Computed values

PdBaAs (#187) by r²SCAN+rVV10 -> Vzz(Ba) -8.69 ×10²¹ V/m², Ba-site field-gradient asymmetry parameter 0.00, magnitude of the Ba quadrupole coupling constant 49.6 MHz, highest ν_NQR(Ba) 24.8 MHz, Vzz(As) -12.8 ×10²¹ V/m², As-site field-gradient asymmetry parameter 0.00
EuC2 (#15) by r²SCAN -> Vzz(Eu) 7.33 ×10²¹ V/m², Eu-site field-gradient asymmetry parameter 0.36, magnitude of the Eu quadrupole coupling constant 160 MHz, highest ν_NQR(Eu) 46.9 MHz, Vzz(C) -6.65 ×10²¹ V/m², C-site field-gradient asymmetry parameter 0.03
CoTi6Se2 (#189) by r²SCAN -> Vzz(Co) 6.62 ×10²¹ V/m², Co-site field-gradient asymmetry parameter 0.00, magnitude of the Co quadrupole coupling constant 67.3 MHz, highest ν_NQR(Co) 14.4 MHz, Vzz(Se) -5.22 ×10²¹ V/m², Se-site field-gradient asymmetry parameter 0.00
CuPt4Ca2P3 (#115) by r²SCAN -> Vzz(Ca) -0.27 ×10²¹ V/m², Ca-site field-gradient asymmetry parameter 0.09, magnitude of the Ca quadrupole coupling constant 0.266 MHz, highest ν_NQR(Ca) 0.057 MHz, Vzz(Cu) 1.07 ×10²¹ V/m², Cu-site field-gradient asymmetry parameter 0.00